MgZn2Se3 [Imm2], light: 450, lifetime: 1, gap: HSE06, bands: semilocal; a photovoltaic cell's simulation (drift-diffusion, with HSE06's gap and AMSET on r2SCAN's bands); PCE under a 450 nm laser 64.8 %; open-circuit photovoltage under laser excitation at 450 nm 2.18 V; short-circuit responsivity under a 450 nm laser 349 mA/W; fill factor (FF) under a 450 nm laser 85 %
orthorhombic PdZrF8 [Pca2_1]; r2SCAN+rVV10; cell volume per atom 13 A^3/atom
monoclinic Zr3Pd4As4 [Pm]; r²SCAN; shear modulus μ 56 GPa; Young's modulus 148 GPa
monoclinic YNiB [P2_1/c], ISPIN = 1; r²SCAN; ΔEf -0.5 eV atom⁻¹
Sc8N5 [R-3m]; r²SCAN; bulk modulus B 123 GPa
monoclinic Nb5Co4Ge [C2/m]; r²SCAN; ΔEf -0.2 eV atom⁻¹
rhombohedral InSnTe [R-3m]; r²SCAN; cell volume per atom 37 A^3/atom
trigonal RhGa3P2 [P3m1]; r2SCAN+rVV10; ΔEf -0.3 eV atom⁻¹
monoclinic Sr3Y2Si3 [P2_1/c]; r²SCAN; cell volume per atom 31 A^3/atom
orthorhombic Er3Ni4Ge4 (011) surface [Immm], ISPIN = 1; r²SCAN; surface energy σ 1.6 J m⁻²
cubic Nb4P3 [I-43d]; r²SCAN; net spin moment 0.0 μB per atom
rhombohedral Ti2Te3 [R-3c]; r2SCAN+rVV10; largest local moment 0.95 μB; saturation magnetization 0.18 T; magnitude of the spin polarization at the Fermi level 97 %; magnetic energy difference ΔE = E_other − EFM (lowest-energy other order) 31 meV per magnetic atom
rhombohedral SrTi2H6 [R-3m]; r2SCAN+rVV10; calculated energy band gap 0.0 eV
orthorhombic Ca2Y2O5 [Pnma]; r²SCAN; mass density 4.48 g/cm^3; energy relative to competing phases 95 meV per atom; E_coh per atom 6.44 eV atom⁻¹
rhombohedral ZnMn2WO6 [R3]; r2SCAN+U+rVV10; largest local moment 4.16 μB; saturation magnetization 0.00 T; magnetic energy difference ΔE = E_other − EFM (lowest-energy other order) -21.3 meV per magnetic atom
hexagonal Co3Ge [P6_3/mmc]; r²SCAN; ΔEf 0.1 eV atom⁻¹
monoclinic CaSiAs2S6 [P2_1/c]; r²SCAN; ΔEf -0.7 eV atom⁻¹
Ag2IrGa [Amm2]; r²SCAN; net spin moment 0.0 μB per atom
orthorhombic ScZrMnB6 [Pbam]; r²SCAN; bulk modulus B 239 GPa
monoclinic Ca5CAs2 [P2_1/c]; r²SCAN; ΔEf -0.9 eV atom⁻¹
CaPd4Si2 [P42/mnm], (311) surface; r²SCAN; surface energy σ 1.4 J m⁻²
tetragonal Cu4GeO4 [P4_2/n]; r²SCAN; net spin moment 0.0 μB per atom
YZrMn2C2 [P-4m2]; r2SCAN+rVV10; cell volume per atom 15 A^3/atom
rhombohedral PdSnF6 [R-3]; derived from VASP (r2SCAN) and from the RPA on formation and cohesion (on r2SCAN's orbitals); RPA correction to the DFT formation energy 0.12 eV atom⁻¹
orthorhombic Ti2VGa [Cmcm]; r²SCAN; net spin moment 0.5 μB per atom
orthorhombic MgTa2O5 [Cmcm]; r²SCAN; cell volume per atom 13 A^3/atom
triclinic MoSbS4 [P1]; r2SCAN+rVV10; ΔEf -0.6 eV atom⁻¹
LaBiPdS5 [Pmmn]; r2SCAN+rVV10; mass density 5.81 g/cm^3; energy relative to competing phases 175 meV per atom; E_coh per atom 4.23 eV atom⁻¹
orthorhombic Ti2GeO5 [Pca2_1]; r2SCAN+U; ΔEf -2.8 eV atom⁻¹
Pt2Cr3O7 [P3]; r²SCAN; ΔEf -1.7 eV atom⁻¹
monoclinic Cu4CrSe5 [P2/m]; r2SCAN+rVV10; mass density 6.03 g/cm^3; energy relative to competing phases 17 meV per atom; E_coh per atom 3.73 eV atom⁻¹; N(EF) 0.45 per eV per atom
orthorhombic La5CoGa2 [Pbam]; r²SCAN; shear modulus μ 16 GPa; Young's modulus 42 GPa